Simulation summary

According to PBE0, Al on Hf's site next to F on O's site in HfO2 (Pca21) (remark: the host may rearrange around Al_Hf–F_O(+2)) has a trap level E_t − E_v (+2/+1) of 0.74 eV.